Compound  System  Functional  Remark  Result
cubic ScAs(100)/α-SrTa2O6(100) interface  -  r²SCAN+rVV10 with HSE06 band edges  this method failed a lab check: a barrier's change between two metals on one substrate  Schottky barrier height for electrons 0.23 eV; Schottky barrier height for holes 4.57 eV
hexagonal PtSb(10-10)/orthorhombic SrSnO3(001) interface  -  r²SCAN+rVV10 with HSE06 band edges  this method failed a lab check: a barrier's change between two metals on one substrate  Schottky barrier height for electrons 0.62 eV; Schottky barrier height for holes 2.96 eV
tetragonal NbP(001)/monoclinic AlGa3N4(010) [wurtzite (11-20)] interface  -  r²SCAN+rVV10 with HSE06 band edges  this method failed a lab check: a barrier's change between two metals on one substrate  Schottky barrier height for electrons 1.41 eV; Schottky barrier height for holes 2.33 eV
4H-SiC(000-1) with a Ti5Sn3 overlayer  -  r²SCAN with HSE06 band edges  this method failed its lab check  Schottky barrier height for electrons 1.07 eV; Schottky barrier height for holes 2.06 eV
Ge(001) with a CoSn2 overlayer  -  r²SCAN with HSE06 band edges  this method failed its lab check  Schottky barrier height for electrons 0.65 eV; Schottky barrier height for holes 0.00 eV
β-Ta2N(10-10)/columbite-type CaNb2O6(010) interface  -  r²SCAN+rVV10 with HSE06 band edges  this method failed a lab check: a barrier's change between two metals on one substrate  Schottky barrier height for electrons 0.94 eV; Schottky barrier height for holes 4.35 eV
monolayer antimonene on TiS2  -  r²SCAN+rVV10 with HSE06 band edges  this method failed a lab check: a barrier's change between two contacts, against spectra  Schottky barrier height for electrons 1.638 eV; Schottky barrier height for holes -0.169 eV
Co2Si-type Ni2Ge(001)/anti-K2NiF4-type Ca4P2O(110) interface  -  r²SCAN+rVV10 with HSE06 band edges  this method failed a lab check: a barrier's change between two metals on one substrate  Schottky barrier height for electrons 1.15 eV; Schottky barrier height for holes 0.88 eV
hexagonal Sr(10-10)/hexagonal GaN(10-10) interface  -  r²SCAN+rVV10 with HSE06 band edges  this method failed a lab check: a barrier's change between two metals on one substrate  Schottky barrier height for electrons 1.14 eV; Schottky barrier height for holes 2.06 eV
GeSe monolayer on a Re(10-10) electrode  -  r²SCAN+rVV10 with HSE06 band edges  the sheet didn't stay whole; this method failed a lab check: a barrier's change between two contacts, against spectra  Schottky barrier height for electrons 0.687 eV; Schottky barrier height for holes 1.184 eV
Si(110) with a Ru2P overlayer  -  r²SCAN with HSE06 band edges  this method failed its lab check  Schottky barrier height for electrons 0.58 eV; Schottky barrier height for holes 0.54 eV
Si(110) with a TiSi overlayer, with interfacial In  -  r²SCAN with HSE06 band edges  this method failed its lab check  Schottky barrier height for electrons 0.41 eV; Schottky barrier height for holes 0.70 eV
InP(110) with a HfRh overlayer  -  r²SCAN with HSE06 band edges  this method failed its lab check  Schottky barrier height for electrons 0.29 eV; Schottky barrier height for holes 1.05 eV
cubic LaSe(100)/rhombohedral RbLuSe2(0001) interface  -  r²SCAN+rVV10 with HSE06 band edges  this method failed a lab check: a barrier's change between two metals on one substrate  Schottky barrier height for electrons 2.58 eV; Schottky barrier height for holes 0.08 eV
GaN(000-1) with a NbAu2 overlayer  -  r²SCAN with HSE06 band edges  this method failed its lab check  Schottky barrier height for electrons 1.33 eV; Schottky barrier height for holes 1.82 eV
orthorhombic ScGe(010)/orthorhombic AlInN2(010) [wurtzite (10-10)] interface  -  r²SCAN+rVV10 with HSE06 band edges  this method failed a lab check: a barrier's change between two metals on one substrate  Schottky barrier height for electrons 0.52 eV; Schottky barrier height for holes 2.00 eV
Zr(0001) bonded to LaOBr(001)  -  r²SCAN+rVV10 with HSE06 band edges  -  Schottky barrier height for electrons 0.98 eV
GaN(10-10) with a Pd3P overlayer  -  r²SCAN with HSE06 band edges  this method failed its lab check  Schottky barrier height for electrons 1.20 eV; Schottky barrier height for holes 1.95 eV
ZnO(000-1) with a TiPt8 overlayer  -  r²SCAN with HSE06 band edges  this method failed its lab check  Schottky barrier height for electrons 0.62 eV; Schottky barrier height for holes 1.88 eV
film of Hf0.8Mg0.2O1.8 on MoSe2 monolayer  -  r²SCAN with hybrid band edges  a learned potential made the glass; this method failed its lab check  band offset CBM(Hf0.8Mg0.2O1.8) − CBM(MoSe2) 2.124 eV; band offset VBM(MoSe2) − VBM(Hf0.8Mg0.2O1.8) 2.266 eV
hexagonal Be(0001)/cubic MgS(100) interface  -  r²SCAN+rVV10 with HSE06 band edges  this method failed a lab check: a barrier's change between two metals on one substrate  Schottky barrier height for electrons 2.27 eV; Schottky barrier height for holes 1.57 eV
diamond(001) with a TaMoN overlayer  -  r²SCAN with HSE06 band edges  this method failed its lab check  Schottky barrier height for electrons 4.42 eV; Schottky barrier height for holes 0.88 eV
interfacial arsenic impurity on silicon lattice sites, NiSi(001) on Si(001)  1.12×10¹⁴ per cm²  DFT-r2SCAN  an idealized interface; this method failed its lab check  electron SBH 0.55 eV; hole barrier height 0.23 eV
cubic Laves phase NdMg2(110)/bixbyite Dy2O3(110) interface  -  r²SCAN+rVV10 with HSE06 band edges  this method failed a lab check: a barrier's change between two metals on one substrate; 4f levels left out  Schottky barrier height for electrons 0.86 eV; Schottky barrier height for holes 4.63 eV